Simulation summary

We ran r2SCAN+rVV10 on perovskite AgTaO3 (stress-free, space group R-3c) (remark: not checked against measurements) and found that its share of Ag in the valence band edge is 0.63, its share of O in the valence band edge is 0.36 and its share of Ta in the conduction band edge is 0.97.